We ran r²SCAN on an O atom (bonded to 2 In and 2 Zn; 3.39 Å from the defect) at an O vacancy (charge 0; the missing O was bonded to 1 In, 1 Ga and 1 Zn; nearest metals Ga at 1.4 Å, Zn at 1.8 Å, In at 2.2 Å, Zn at 3.0 Å and In at 3.5 Å) in low-density amorphous InGaZnO₄ (5.24 g/cm³) (remark: not checked against measurements; a learned potential made the glass; with the core hole its sign may differ) and found that its initial-state O 1s binding-energy shift (relative to its element's mean in the defect-free film) is -0.31 eV and its initial-state O 1s binding-energy shift (relative to the same atom without the defect) is 0.01 eV.
When an O atom (bonded to 2 Ga and 2 Zn; 3.18 Å from the defect) at interstitial H (charge -1; as H on metal; nearest metals Zn at 1.6 Å, Ga at 1.8 Å, Zn at 2.8 Å, Zn at 2.9 Å and Ga at 2.9 Å) in amorphous phase of In-Ga-Zn-O with 1:3:2 cation stoichiometry is calculated with r²SCAN (remark: not checked against measurements; a learned potential made the glass; usually not the lowest form at this charge; without the cell's charged background, about 0.2 eV higher per unit of positive charge; with the core hole its sign may differ), the initial-state O 1s binding-energy shift (relative to its element's mean in the defect-free film) is 0.15 eV and the initial-state O 1s binding-energy shift (relative to the same atom without the defect) is 0.10 eV.
We ran r²SCAN on an O atom (bonded to 3 In and 1 Zn; 3.68 Å from the defect) at an O vacancy holding one H (charge +1; as H on metal; the missing O was bonded to 1 In, 2 Ga and 1 Zn; nearest metals Ga at 1.8 Å, Zn at 2.0 Å, Ga at 2.3 Å, In at 2.6 Å and In at 3.3 Å) in amorphous phase of In-Ga-Zn-O with 2:1:3 cation stoichiometry (remark: not checked against measurements; a learned potential made the glass; without the cell's charged background, about 0.2 eV higher per unit of positive charge; with the core hole its sign may differ) and found that its initial-state O 1s binding-energy shift (relative to its element's mean in the defect-free film) is -0.08 eV and its initial-state O 1s binding-energy shift (relative to the same atom without the defect) is 0.05 eV.
We ran r²SCAN on an O atom (bonded to 3 In and 1 Zn; to 2 In and 2 Zn without the defect; 2.70 Å from the defect) at interstitial H (charge -1; as a hydroxyl; nearest metals Zn at 2.3 Å, Zn at 2.4 Å, In at 2.7 Å, In at 2.7 Å and In at 3.1 Å) in amorphous In-Ga-Zn oxide (In:Ga:Zn = 5:1:6) (remark: not checked against measurements; a learned potential made the glass; metals trap two of the electrons, and in HSE06 such forms are almost never as stable as charge +1; includes a lasting rearrangement of the glass; without the cell's charged background, about 0.2 eV higher per unit of positive charge; with the core hole its sign may differ) and found that its initial-state O 1s binding-energy shift (relative to its element's mean in the defect-free film) is 0.07 eV and its initial-state O 1s binding-energy shift (relative to the same atom without the defect) is 0.23 eV.
When an O atom (bonded to 2 In and 1 Ga; 2.89 Å from the defect) at an O vacancy (charge 0; the missing O was bonded to 2 In and 1 Ga; nearest metals In at 1.8 Å, In at 2.3 Å, Ga at 3.0 Å, Ga at 3.1 Å and Ga at 3.3 Å) in amorphous indium-gallium oxide (1:1 In:Ga) is calculated with r²SCAN (remark: not checked against measurements; a learned potential made the glass; with the core hole its sign may differ), the initial-state O 1s binding-energy shift (relative to its element's mean in the defect-free film) is 0.26 eV and the initial-state O 1s binding-energy shift (relative to the same atom without the defect) is 0.00 eV.
We ran r²SCAN on an O atom (bonded to 2 In and 2 Ga; 2.59 Å from the defect) at an O vacancy holding one H (charge +1; as H on metal; the missing O was bonded to 3 In and 1 Ga; nearest metals In at 2.2 Å, In at 2.3 Å, Zn at 2.8 Å, In at 2.8 Å and Ga at 3.3 Å) in amorphous phase of In-Ga-Zn-O with 4:1:1 cation stoichiometry (remark: not checked against measurements; a learned potential made the glass; without the cell's charged background, about 0.2 eV higher per unit of positive charge; with the core hole its sign may differ) and found that its initial-state O 1s binding-energy shift (relative to its element's mean in the defect-free film) is 0.44 eV and its initial-state O 1s binding-energy shift (relative to the same atom without the defect) is -0.14 eV.
We ran r²SCAN on an O atom (neighbours Zn at 1.95 Å (which has 4 O), Ga at 2.06 Å (5 O), In at 2.10 Å (5 O), In at 2.34 Å (6 O)) in amorphous phase of In-Ga-Zn-O with 5:1:3 cation stoichiometry (quenched structure 4, no defects) (remark: not checked against measurements; a learned potential made the glass) and found that its initial-state O 1s binding-energy shift (relative to its element's mean in the defect-free film) is 0.16 eV.
When an O atom (bonded to 1 In, 2 Ga and 1 Zn; 3.64 Å from the defect) at interstitial H (charge -1; as a hydroxyl; nearest metals Zn at 2.6 Å, Ga at 2.6 Å, In at 2.8 Å, Ga at 2.9 Å and Zn at 3.3 Å) in amorphous phase of In-Ga-Zn-O with 3:2:1 cation stoichiometry is calculated with r²SCAN (remark: not checked against measurements; a learned potential made the glass; metals trap two of the electrons, and in HSE06 such forms are almost never as stable as charge +1; includes a lasting rearrangement of the glass; without the cell's charged background, about 0.2 eV higher per unit of positive charge; with the core hole its sign may differ), the initial-state O 1s binding-energy shift (relative to its element's mean in the defect-free film) is 0.83 eV and the initial-state O 1s binding-energy shift (relative to the same atom without the defect) is -0.29 eV.
When an O atom (bonded to 3 Ga; 3.03 Å from the defect) at an O vacancy (charge 0; the missing O was bonded to 1 In and 2 Ga; nearest metals Ga at 1.6 Å, Ga at 1.7 Å, In at 2.2 Å, In at 3.3 Å and Ga at 3.5 Å) in amorphous In-Ga oxide (In:Ga = 1:2) is calculated with r²SCAN (remark: not checked against measurements; a learned potential made the glass; with the core hole its sign may differ), the initial-state O 1s binding-energy shift (relative to its element's mean in the defect-free film) is 0.58 eV and the initial-state O 1s binding-energy shift (relative to the same atom without the defect) is -0.06 eV.
We ran r²SCAN on an O atom (neighbours Zn at 1.95 Å (which has 3 O), Zn at 1.95 Å (4 O), In at 2.17 Å (5 O), In at 2.29 Å (5 O); 3.07 Å from the defect) at an O vacancy holding one H (charge +1; as H on metal; the missing O was bonded to 4 Zn; nearest metals Zn at 1.9 Å, Zn at 2.1 Å, Zn at 2.4 Å, Zn at 2.8 Å and Zn at 2.9 Å) in amorphous In-Ga-Zn oxide (In:Ga:Zn = 1:1:4) (remark: not checked against measurements; a learned potential made the glass; without the cell's charged background, about 0.2 eV higher per unit of positive charge; with the core hole its sign may differ) and found that its initial-state O 1s binding-energy shift (relative to its element's mean in the defect-free film) is 0.90 eV and its initial-state O 1s binding-energy shift (relative to the same atom without the defect) is 0.45 eV.
We ran r²SCAN on an O atom (bonded to 2 In and 1 Zn; 2.62 Å from the defect) at interstitial H (charge -1; as H on metal; nearest metals Ga at 1.8 Å, In at 2.1 Å, Zn at 2.6 Å, Zn at 2.7 Å and In at 3.0 Å) in amorphous phase of In-Ga-Zn-O with 2:1:1 cation stoichiometry (remark: not checked against measurements; a learned potential made the glass; usually not the lowest form at this charge; without the cell's charged background, about 0.2 eV higher per unit of positive charge; with the core hole its sign may differ) and found that its initial-state O 1s binding-energy shift (relative to its element's mean in the defect-free film) is -0.34 eV and its initial-state O 1s binding-energy shift (relative to the same atom without the defect) is -0.14 eV.
We ran r²SCAN on an O atom (bonded to 2 In and 2 Zn; 2.77 Å from the defect) at an O vacancy (charge +2; the missing O was bonded to 2 In and 2 Zn; nearest metals In at 2.1 Å, Zn at 2.6 Å, Zn at 2.6 Å, In at 2.7 Å and Zn at 3.2 Å) in amorphous indium-zinc oxide (1:3 In:Zn) (remark: not checked against measurements; a learned potential made the glass; includes a lasting rearrangement of the glass; without the cell's charged background, about 0.2 eV higher per unit of positive charge; with the core hole its sign may differ) and found that its initial-state O 1s binding-energy shift (relative to its element's mean in the defect-free film) is 0.30 eV and its initial-state O 1s binding-energy shift (relative to the same atom without the defect) is 0.25 eV.